compound & symmetry & system & functional & basal-plane ρ$_e$-ph at room temperature [μΩ cm] & c-axis electron-phonon resistivity at room temperature [μΩ cm] & EPC constant λ & mean free path of electrons at room temperature [nm] & measured \\
\hline
Nb$_3$WMo$_4$ & No. 123 & - & DFT (r2SCAN) & 4.575 & 6.318 & 0.271 & 16.27 & - \\
MgLaPd$_2$Ge & No. 119 & - & DFT (r2SCAN) & 53.03 & 127.9 & 0.994 & 2.310 & - \\
BaAgSi$_3$ & No. 107 & - & DFT (r2SCAN) & 15.63 & 90.62 & 0.426 & 9.539 & - \\
Ag & Fm-3m & +1.5% biaxial strain in the (111) plane & DFT-PBEsol & 1.777 & 1.704 & 0.132 & 49.82 & unstrained Ag (Fm-3m): resistivity 1.59 μΩ cm (DC), resistivity 1.6 μΩ cm (300 K), electron–phonon coupling constant 0.1 (point-contact (transport-like) lambda, free-electron model, point-contact spectroscopy) \\
ZrRh$_2$Pd & No. 123 & on the lattice of TiRh2Pd & DFT (r2SCAN) & 10.09 & 10.20 & 0.297 & 8.973 & - \\
Sr$_2$Al$_3$Zn & No. 166 & - & DFT (r2SCAN) & 20.01 & 25.94 & 0.552 & 5.929 & - \\
Hf3Zn2In & P4/mmm & - & DFT (r2SCAN) & 30.44 & 59.06 & 0.505 & 4.292 & - \\
Hf$_2$CN & No. 194 & - & DFT (r2SCAN) & 38.20 & 32.34 & 0.762 & 3.579 & - \\
MgScCu & No. 189 & on the lattice of MgScRh & DFT-PBEsol & 56.33 & 28.28 & 0.493 & 3.221 & - \\
TiNbGaC & P63mc & - & DFT (r2SCAN) & 23.62 & 21.17 & 0.231 & 10.11 & - \\
Ta$_2$GeSi$_3$ & No. 129 & on the lattice of W2GeSi3 & DFT (r2SCAN) & 7.746 & 10.03 & 0.259 & 15.66 & unstrained TaGe0.5Si1.5 (alloy, P6222): resistivity 73 μΩ cm (298 K) \\
CaPdIn$_5$ & No. 123 & - & DFT (r2SCAN) & 12.06 & 17.69 & 0.390 & 11.51 & - \\